Computed values

With LDA, we obtain for Sr2HfNbO6 (P4/mmm) (under uniaxial strain of +1.5% in the [110] direction) a lattice constant a of 5.729 angstrom, a c-axis length of 4.015 angstrom, a theoretical density of 6.838 g/cm^3, a mean nearest-neighbour distance of 2.169 angstrom, a shortest center-to-vertex distance in the Sr coordination polyhedron of 2.839 angstrom and a maximum distance from Sr to its first-shell neighbors of 2.865 angstrom.
Calculations on Sr2HfTiO6 (Amm2) with PBEsol yield an enthalpy of formation of -3.39 eV/atom.
With revPBE, we obtain for VNb2WC4 (Pmm2) (on the lattice of TaNb2WC4) a mean density of states in a window of roughly ±0.2 eV centred on EF of 0.724 states/eV per atom.
Calculations on rock salt titanium carbide (external pressure of 12 GPa) with LDA yield a mean density of states in a window of roughly ±0.2 eV centred on EF of 0.145 states/eV per atom.
With PBE, we obtain for Ca2Ni7B3 (P6/mmm) a calculated gap between occupied and unoccupied bands at the sampled k-points (may overestimate the band gap, reported as 0 below 0.1 eV) of 0.00 eV.
With PET-OMAD-S (machine-learned potential), we obtain for Ga6P5As (P3m1) ((0001) in-plane biaxial strain of +1%) a mean atomic volume of 20.9 Å³ per atom.
With PBEsol, we obtain for Al2GaP2As (P3m1) a calculated electronic band gap of 1.09 eV.
With WC, we obtain for ordered Ga0.5Al0.5N (P3m1) (P3m1 chemical order, 33% hetero-pairs) (remark: doubtful: it includes the strain energy of another functional's geometry) an enthalpy of formation of -1.03 eV/atom.